| Crystal | Symmetry | System | Method | Remark | Result |
|---|---|---|---|---|---|
| monoclinic ordered Sb2Te0.5Se2.5 | Cm | - | r²SCAN+D3(BJ) | - | formation energy per atom -0.26 eV atom⁻¹ |
| monoclinic PVS4 | C2/m | two-dimensional crystal, N = 2 layers | HSE12s | doubtful | computed band gap Eg 1.22 eV |
| trigonal Pt4S4Se3Te | P3m1 | Cr_Pt (next to 6 Se), on 1 of 12 sublattice sites | rVV10 | - | a-axis length 3.751 Å; cell parameter along the c axis 20.47 Å; avg. dopant–NN distance (6 neighbors) 2.542 Å; ΔV/V (per-atom volumes) -1.237 % |
| Co3Ga2Al2 | R-3m | (0001) surface, 12.8 Å film | DFT-LDA | - | density of states N(E) averaged over approximately EF ± 0.2 eV 0.728 states/eV per atom |
| rhombohedral La6ZrO12 | R-3 | neutral Va_O (next to 1 Zr), simulation box of 38 atoms | DFT (r2SCAN) | - | displacement d_max of the most displaced host atom 0.275 Å |
| trigonal Cs2Y2S3Te | P3m1 | (11-20) surface plane, t_film = 4.1 Å | hybrid DFT (HSE06) | - | CBM depth below vacuum 1.90 eV |
| tetragonal VW2B2 | P4/mbm | - | PBEsol+DMFT | - | largest long-lived d-shell local moment in the paramagnetic state 0.160 μB; max. instantaneous d moment 1.734 μB |
| hexagonal Zr4GaPN2 | P-6m2 | O_N, on 1 of 8 sublattice sites | DFT (r2SCAN) | - | substitutional energy -1.12 eV |
| CoPt | - | slab cut parallel to the (10-10) plane, ≈9 Å thick, Pt → Al substitution at the outermost Pt sites | HSE03 | - | computed band gap Eg 0.00 eV |
| rhombohedral InGaZnO4 | R3m | Sc_Zn, on 1 of 4 sublattice sites | revTPSS | doubtful: it includes the strain energy of another functional's geometry | substitutional energy -4.01 eV |
| tetragonal Co3LiGa2 | P4/mmm | - | hybrid DFT (HSE06) | doubtful | volume per atom 12.8 Å^3/atom |
| hexagonal Sc2Fe3Al | P63/mmc | - | hybrid DFT (HSE06) | - | density of states N(E) averaged over approximately EF ± 0.4 eV 0.518 states/eV per atom; spin polarization P close to the Fermi level -18.09 %; largest local magnetic moment (spin contribution) 2.727 μB |
| Cs2KRbMg2Cd2Sb4 | Fmm2 | - | BEEF-vdW | - | modulus of rigidity (Hill average) 10.25 GPa; modulus of elasticity (Hill average) 25.64 GPa; max. Γ phonon freq. (computed cell) 221.0 1/cm; E_mix (ref. CsRbMgCdSb2 and CsKMgCdSb2, both Pmm2) 0.039 meV atom⁻¹; ν (Hill average) 0.251; longitudinal wave velocity of the polycrystalline aggregate 2.676 km/s |
| monoclinic Mo3Al8 | C2/m | - | PET-MAD-S 1.6 (machine-learned potential) | - | volume per atom 14.9 Å^3/atom |
| orthorhombic Sr2ZrO4 | Pbam | (010) surface plane, t_film = 10.2 Å | DFT (r2SCAN) | - | CBM depth below vacuum 1.03 eV |
| rhombohedral PbHfO3 | R3c | Ag_Pb, on 1 of 6 sublattice sites | DFT (r2SCAN) | - | substitutional energy 3.30 eV |